DFT results

Task: estimate the r2SCAN+rVV10 result for C14H22N2Sn (space group Cmcm).
Answer: average net Bader charge per N atom -1.31 e, average net Bader charge per H atom 0.01 e, average net Bader charge per Sn atom 1.14 e and average net Bader charge per C atom 0.09 e

Task: estimate the r2SCAN meta-GGA result for Na4Tl3CoO8 (space group R-3m).
Answer: average net Bader charge per Na atom 0.87 e, average net Bader charge per Tl atom 1.47 e, average net Bader charge per Co atom 1.48 e and average net Bader charge per O atom -1.17 e